Simulation summary

Formula & Symmetry & Case & Method & Remark & Result \\
\hline
single Mo interstitial in silicon-rich amorphous SiN:H with 13% H content & - & defect charge +1, energetically preferred site of each cell, arithmetic mean over cells & r²SCAN & this method missed its lab check; the glass is a bond-switching model & d_min(Mo–X), X = any neighbouring atom 1.85 Å \\
isolated Mo atom dissolved in a-SiOC (9% C, no H) & - & defect charge 0, energetically preferred site of each cell, arithmetic mean over cells & r²SCAN & this method missed its lab check; the glass is a bond-switching model & d_min(Mo–X), X = any neighbouring atom 2.04 Å \\
an extra Mo atom in hydrogenated amorphous silicon, with 10% H & - & charge 0, mean over cells' lowest sites & r²SCAN & this method missed its lab check; a learned potential made the glass & d_min(Mo–X), X = any neighbouring atom 2.29 Å \\
tungsten & Im-3m, No. 229 & W-site Mo at an edge dislocation with b ∥ ⟨100⟩, b = ⟨100⟩, ξ ∥ ⟨011⟩, (011) glide plane, defect repeated periodically every 8.9 Å along the line & GGA-PBEsol & - & d_NN(Mo) in the bulk 2.73 Å; Löwdin partial charge of Mo in bulk material 0.15 e \\